Calculated properties

We ran r2SCAN with semicore states on an O atom (bonded to 1 In, 1 Ga and 1 Zn at 1.85 to 2.08 Å) (the lower in coupling of 2 such) in a-InGaZnO (In:Ga:Zn = 1:3:2) (pristine, quenched model 4) (remark: such values missed their lab check; a learned potential made the glass) and found that its quadrupole coupling C_Q of ¹⁷O is 4.12 MHz.

When a three-coordinate Si site (bonded to 2 Si and 1 O) close to the interface in the Si(001)/nitrided SiO2 IL/HfO2 stack (0.4 Å into the Si from interface 1, the upper (001) face of Si against SiO2, total charge 0, reaction: Si• + H2 → Si-H + H) is calculated with RPBE (remark: one path at one site in one model; the released atom ends up bonded, not free; the same calculation in HSE06 missed its lab check), the energy of the initial state relative to the neutral dangling bond alone and H2 in the gas is 0.30 eV, the energy of the transition state relative to the neutral dangling bond alone and H2 in the gas is 1.25 eV and the reaction energy from separated reactants to separated products is 1.14 eV.

When the N_O–N_O center in bixbyite indium oxide (charge +1, spin 1/2, about C2 symmetry, nucleus: O with 4 In at 2.12 to 2.27 Å, 3.28 Å from the atom with the most spin, mean of 2 alike) is calculated with r2SCAN on HSE06 geometries, the quadrupole coupling eQVzz/h of ¹⁷O is -1.52 MHz and the net spin on the atom (in its Voronoi cell) is 0.017 electrons.

When OH substituting for N in freestanding monolayer h-BN is calculated with DFT-HSE06 (remark: one charge is never the lowest in HSE06 (negative U); the conduction band edge is a weakly bound state; such values missed their lab check), the transition level below conduction band (+2/+1) is 5.61 eV and the transition level below conduction band (+1/0) is 5.96 eV.

When NH(a) → H(a) + N(a) on the Mo(110) surface with a preadsorbed NH layer of areal density 7.1 nm⁻² (in-plane cell area 1.12 nm²) is calculated with harmonic transition-state theory on RPBE//rev-vdW-DF2 (remark: the layer rearranges into a higher form than its reference, and a lower one may exist; the layer has a lower arrangement that the search missed; the search may have missed a lower arrangement of the layer), the log10 of the forward rate constant in s⁻¹ (200 °C) is 1.8, the log10 of the forward rate constant in s⁻¹ (300 °C) is 3.8 and the log10 of the forward rate constant in s⁻¹ (400 °C) is 5.3.

We ran r2SCAN with half a core hole on an O atom (neighbours Ga at 1.88 Å (which has 5 O), In at 2.05 Å (6 O), In at 2.32 Å (7 O)) in amorphous indium gallium oxide with an atomic In:Ga ratio of 1:1 (pristine structure from quench run 1, 1 eV line broadening, absolute energy scale set by the measured peak of ZnO) (remark: not checked against measurements; a learned potential made the glass) and found that its peak cross-section of the O K-edge absorption (1st of 4 peaks) is 1.25 Mb, its peak cross-section of the O K-edge absorption (2nd of 4 peaks) is 0.88 Mb, its peak cross-section of the O K-edge absorption (3rd of 4 peaks) is 0.69 Mb and its peak cross-section of the O K-edge absorption (4th of 4 peaks) is 0.65 Mb.

We ran transition-state theory on HSE06-D3(BJ)//r2SCAN+rVV10 on the reaction O-H* + MoCp2H2 → O-MoH2(C5H5)* + CpH (MoCp2H2 = bis(cyclopentadienyl)dihydridomolybdenum) at a full inhibitor layer of acetylacetone (enol) (bound by Hacac + OH* → C5H7O2* + H2O; 3.6 per nm²), less one molecule per cell, on amorphous Al2O3 with 7.2×10¹⁴ OH/cm² (1.11 nm² supercell, gas pressure 10 Pa) (remark: not checked against measurements; an unconfirmed saddle; one patch of a glass that a learned potential made; the slab has a lower form; with estimated vibrations) and found that its Arrhenius activation energy of the reaction from the adsorbed state (250 °C) is 2.69 eV, its log10 of the rate constant of the reaction from the adsorbed state in s⁻¹ (250 °C) is -13.7 and its log10 of the reaction probability per collision (250 °C) is -26.5.

We ran rev-vdW-DF2 with spin-orbit coupling on a 3-layer stack of MoSi2N4 in AbBcBbA BcCaCcB CbBaBbC stacking (stacking order: bottom → top, anions: uppercase) (remark: not checked against measurements) and found that its mean electrostatic potential at layer 2's atoms minus layer 1's (from the bottom) is 138.1 mV and its mean electrostatic potential at layer 3's atoms minus layer 2's (from the bottom) is -0.7 mV.

We ran RPBE//rev-vdW-DF2 on dissociation of adsorbed CH3O into HCHO* and H* on Si-terminated CoSi2(111) (remark: not checked against measurements) and found that its reaction energy (each species adsorbed separately) is 0.66 eV.

We ran r2SCAN+rVV10 on Mg solute at the Cu(111)∥BLG coincidence-lattice interface (a single solute atom per 0.66 nm², 12:13 in-plane cell ratio, misoriented by 16.1°, graphene strained -1.5%/-1.5%) (remark: not checked against measurements; an idealized interface, with no sites tried inside the graphene) and found that its segregation energy from a substitutional site in bulk Cu (negative if bound) (most stable site) is -0.54 eV.

We ran r2SCAN+rVV10 on the reaction toluidine → C7H8N* + H* (by N-H scission, opening one of the surface's Si-O bonds; toluidine = p-toluidine) on amorphous SiO2 with 4.1×10¹⁴ OH/cm² (A = 1.45 nm² per cell) (remark: one patch of a glass that a learned potential made; the slab has a lower form) and found that its length of the new H-O bond in the product is 0.99 Å and its length of the new N-Si bond in the product is 1.73 Å.

We ran r2SCAN+rVV10 on (0001)-oriented wurtzite Al0.67Sc0.33N between shorted (111)-oriented aluminum electrodes (8 cation planes thick, ordered alloy with zigzag chains of the rarer cation, fcc Al strained to fit the film, abrupt single-domain model, with 1/3 N removed and 1/3 O added for each outermost cation at its top interface, polarized toward the top interface) (remark: not checked against measurements; an electrode reconstructed) and found that its out-of-plane polarization in the film's middle as a share of the bulk's is 98 %.

When an ordered monolayer of the sulfonic acid C8H18O3S (R-SO3H → RSO3* + H*, R = octyl, H* on a surface anion) on bare (001)-oriented monoclinic WO3 surface (areal density 3.69 nm⁻², 2-molecule supercell) is calculated with BEEF-vdW on rev-vdW-DF2 geometries (remark: not checked against measurements), the reaction energy per molecule (from the uncoated surface and the gas, negative if favourable) is -1.20 eV.

We ran DFT-r2SCAN on an As dangling bond (backed by one As, one Ga and one In) near the interface of Al2O3 on As-terminated In0.5Ga0.5As(001) (1.4 Å into the In0.5Ga0.5As from interface 2, the lower As-terminated (001) face of In0.5Ga0.5As against Al2O3, total charge 0, reaction: As-H → bare As + H in a nearby bond) (remark: one path at one site in one model; the bonds that change differ from those named; the reactants have a lower arrangement; not checked against measurements) and found that its forward barrier is 0.55 eV and its reaction energy (final less initial state) is -0.80 eV.

When the isolated neutral Na–Sc diatomic system (spin-polarized (unrestricted), lowest state found) is calculated with scalar-relativistic LDA (remark: unlike r2SCAN's), the net number of unpaired spins (0.125 Å apart) is 0.00, the net number of unpaired spins (0.15 Å apart) is 0.00, the net number of unpaired spins (1 Å apart) is 2, the net number of unpaired spins (1.1 Å apart) is 2 and the net number of unpaired spins (1.2 Å apart) is 2.

When the reaction Al(N(CH3)2)(C2H5)* → Al(N(CH3)2)* + C2H5* on Al/Sc-terminated Al3Sc(111) is calculated with harmonic transition-state theory on r2SCAN+rVV10//rev-vdW-DF2 (remark: the same calculation in rev-vdW-DF2 missed its lab check on barriers), the log10 of the forward rate constant in s⁻¹ (200 °C) is -0.5, the log10 of the forward rate constant in s⁻¹ (300 °C) is 1.9, the log10 of the forward rate constant in s⁻¹ (400 °C) is 3.6 and the log10 of the backward rate constant in s⁻¹ (300 °C, per site at unit coverages) is 5.1.

When gaseous Ge(vinyl)2⁺ (doublet, cation of: divinylgermanium) is calculated with ωB97X-D3(BJ), the Hirshfeld charge on the Ge atom is 0.67 e, the Hirshfeld charge on each vinyl ligand is 0.17 e, the Hirshfeld spin population on the Ge atom is 0.71 and the Hirshfeld spin population on each vinyl ligand is 0.15.

When the isolated neutral Sr–Pd diatomic system (state: lowest found, ratio: interaction energy / unscreened nuclear repulsion energy) is calculated with scalar-relativistic r2SCAN (remark: not checked against measurements), the screening function (1.3 Å apart) is 0.00235, the screening function (1.4 Å apart) is 0.00155, the screening function (1.5 Å apart) is 0.000989, the screening function (1.6 Å apart) is 0.000591, the screening function (1.8 Å apart) is 0.000120 and the screening function (2 Å apart) is -0.000105.

When the gas-phase oxidative addition Ru(dmbd)(CO)2 + SiH4 → RuH(SiH3)(dmbd)(CO)2 (dmbd: 2,3-dimethylbutadiene) is calculated with collision theory for hard spheres 5 Å across (remark: not checked against measurements; no saddle was found, and the real rate may be far lower; may be far slower at low pressure), the log10 of an upper bound on the rate constant in cm³ molecule⁻¹ s⁻¹ (100 °C, high-pressure limit) is -9.4, the log10 of an upper bound on the rate constant in cm³ molecule⁻¹ s⁻¹ (200 °C, high-pressure limit) is -9.3, the log10 of an upper bound on the rate constant in cm³ molecule⁻¹ s⁻¹ (300 °C, high-pressure limit) is -9.3 and the log10 of an upper bound on the rate constant in cm³ molecule⁻¹ s⁻¹ (400 °C, high-pressure limit) is -9.3.

We ran DFT-r2SCAN on diffusion of copper atoms along the Σ9 coincidence-site-lattice symmetric tilt boundary (221)[1-10] in fcc gold (remark: this method missed its lab check) and found that its migration barrier of the pair of substitutional Cu and a vacancy on Au sites (along [1-10]) is 0.37 eV, its migration barrier of the pair of substitutional Cu and a vacancy on Au sites (along [11-4]) is 0.63 eV and its migration barrier of the Cu interstitial or interstitialcy (along [1-10]) is 0.45 eV.

We ran optB88-vdW//rev-vdW-DF2 on the reaction Ir(acac)* → Ir(CH3C(O)CC(CH3)O)* + H* on Ir(211) (acac: acetylacetonate) (remark: this method puts whole depositions too far uphill) and found that its reaction energy (each species adsorbed separately) is -0.22 eV.

We ran DFT-r2SCAN on interstitial O in non-crystalline InGaZnO4 (at a site where it rests at charge 0 as a peroxide ion, with O bonded to Ga at 1.94 Å, Ga at 2.32 Å, and O bonded to Ga at 1.89 Å, Zn at 2.27 Å, Zn at 2.36 Å) (remark: a learned potential made the glass; not checked against measurements, and a related check on crystals missed; one site in one model) and found that its transition level above valence band (0/-2) is 0.49 eV.

When the Ti_i defect in β-silicon nitride (charge +2, spin 1, about S6 symmetry, nucleus: Ti with 6 N at 2.39 Å, part of the defect and with the most spin) is calculated with DD-PBE0 on HSE06 geometries, the net spin on the atom (in its Voronoi cell) is 1.764 electrons.

We ran DFT-HSE06 on the Zn_Si–C_Si center in Si (silicon) (total magnetic moment 1 μB for q = -1 and 0 μB for q = -2) (remark: such energies were too low in their lab check) and found that its vertical emission energy if radiative (electron capture at charge -1) is 0.30 eV, its vertical photoionization energy (electron release from charge -2) is 0.62 eV, its vertical emission energy if radiative (hole capture at charge -2) is 0.52 eV and its vertical photoionization energy (hole release from charge -1) is 0.84 eV.